Computed values

compound	symmetry	functional	N(E) within ~0.2 eV of E_F [states/eV per atom]
TaIr2Al3	P4/mmm	DFT-PBEsol	0.209